crystal & symmetry & theory & result \\
\hline
Ge$_{5}$N$_{8}$Si & F$\bar{4}$3m & revPBE+D3(BJ) & mean high-frequency relative permittivity 6.436 \\
AlLaO$_{6}$ScY & R3 & GGA-PBE & mean high-frequency relative permittivity 4.644; directionally averaged long-wavelength refractive index 2.155; double refraction (n$_{e}$ − n$_{o}$) -0.097 \\